Computed values

low-density a-InGaZnO<sub>4</sub> model with ρ = 5.24 g·cm⁻³, Zn atom (bonded to 4 O; to 5 O without the defect; 2.26 Å from the defect) at an O vacancy (charge +2; the missing O was bonded to 2 In and 2 Zn; nearest metals Zn at 2.3 Å, Zn at 3.1 Å, In at 3.1 Å and In at 3.2 Å) by LAK on r2SCAN geometries (remark: such values missed their lab check; a learned potential made the glass) -> ⁶⁷Zn quadrupole coupling C_Q (eQV_zz/h) 29.6 MHz
alpha-quartz SiO2 (space group P3221), P on O's site, charge +1, spin 1, about C1 symmetry, nucleus: O with 2 Si at 1.62 to 1.63 Å, 2.87 Å from the atom with the most spin by HSE06 (remark: the ground state is unsure) -> smallest-magnitude principal value of the ¹⁷O hyperfine tensor -12.8 MHz, ¹⁷O principal hyperfine coupling constant (middle by magnitude) -12.9 MHz, ¹⁷O principal hyperfine coupling constant (largest in magnitude) -24.9 MHz, core-polarisation term of the isotropic ¹⁷O HFCC 2.86 MHz